Al1 Ga2 Mg3 (space group Ibam, orthorhombic) / DFT-r2SCAN / D(E) averaged from about 0.4 eV below to about 0.4 eV above E$_{F}$ 0.295 states/eV per atom
C1 Hf1 S1 Zr1 (space group P6$_{3}$mc, hexagonal), I replacing S, 1 in 8 / BEEF-vdW (remark: doubtful) / D(E) averaged from about 0.4 eV below to about 0.4 eV above E$_{F}$ 0.269 states/eV per atom
Ni1 Si2 Ti1 V2 (space group R$\bar{3}$m, rhombohedral), neutral missing Ti atom, 24-atom cell / optB88-vdW / D(E) averaged from about 0.4 eV below to about 0.4 eV above E$_{F}$ 1.204 states/eV per atom
Al3 Cu1 Pt4 Sr2 (space group P$\bar{4}$m2, tetragonal), Ni replacing Cu, 1 in 4 / BLYP / D(E) averaged from about 0.4 eV below to about 0.4 eV above E$_{F}$ 0.481 states/eV per atom
Cu2 Sn1 Te3 (space group Cm, monoclinic), Ti replacing Sn, 1 in 5 / DFT-PBEsol / D(E) averaged from about 0.4 eV below to about 0.4 eV above E$_{F}$ 0.281 states/eV per atom / degree of spin polarisation around E$_{F}$ 2.55 % / cell spin magnetic moment 0.234 μ_B / maximum atom-resolved spin moment 0.163 μ_B
CaMg2La (space group Fm-3m), neutral Ca vacancy, 32-atom cell / DFT-PBEsol / D(E) averaged from about 0.4 eV below to about 0.4 eV above E$_{F}$ 0.956 states/eV per atom
BaIrP (space group P213), neutral Xe interstitial, 48-atom cell / r²SCAN+SOC / D(E) averaged from about 0.4 eV below to about 0.4 eV above E$_{F}$ 0.295 states/eV per atom
Cu1 Rh1 Ru4 Ti6 (space group I4/mmm, tetragonal) / DFT-r2SCAN / D(E) averaged from about 0.4 eV below to about 0.4 eV above E$_{F}$ 0.531 states/eV per atom / alloy formation enthalpy from the P4/mmm parent compounds Ti$_{3}$Ru$_{2}$Cu and Ti$_{3}$Ru$_{2}$Rh -7.024 meV per atom
B4 Mn1 Y1 (space group Pbam, orthorhombic) / DFT-PBEsol / D(E) averaged from about 0.4 eV below to about 0.4 eV above E$_{F}$ 0.316 states/eV per atom / degree of spin polarisation around E$_{F}$ 4.66 % / maximum atom-resolved spin moment 0.923 μ_B
Co2 Ga1 Hf2 In1 Ir2 (space group P$\bar{4}$m2, tetragonal) / DFT-PBEsol / D(E) averaged from about 0.4 eV below to about 0.4 eV above E$_{F}$ 0.472 states/eV per atom / degree of spin polarisation around E$_{F}$ 23.10 % / maximum atom-resolved spin moment 0.945 μ_B
LiRuO3 (space group C2/m), neutral O vacancy (site 2 of 2), 30-atom cell / MS0 / D(E) averaged from about 0.4 eV below to about 0.4 eV above E$_{F}$ 0.448 states/eV per atom
Al3 Ca2 Si4 (space group P2$_{1}$, monoclinic), La replacing Ca (site 1 of 2), 1 in 8 / SCAN+rVV10 / D(E) averaged from about 0.4 eV below to about 0.4 eV above E$_{F}$ 0.360 states/eV per atom
F2 Li1 Mn3 S4 (space group P$\bar{3}$m1, trigonal) / rVV10 / D(E) averaged from about 0.4 eV below to about 0.4 eV above E$_{F}$ 0.356 states/eV per atom / degree of spin polarisation around E$_{F}$ 53.12 % / maximum atom-resolved spin moment 4.011 μ_B
TiMo2NbSe8 (space group Pmm2) / r²SCAN+rVV10 / D(E) averaged from about 0.4 eV below to about 0.4 eV above E$_{F}$ 0.547 states/eV per atom
La1 Pt1 Sn1 (space group P31m, trigonal), neutral missing La atom, 27-atom cell / HISS / D(E) averaged from about 0.4 eV below to about 0.4 eV above E$_{F}$ 0.288 states/eV per atom
Ba2Zn4Ga3Ge (space group C222), neutral Ga vacancy (5-fold site), 30-atom cell / HSE03 / D(E) averaged from about 0.4 eV below to about 0.4 eV above E$_{F}$ 0.399 states/eV per atom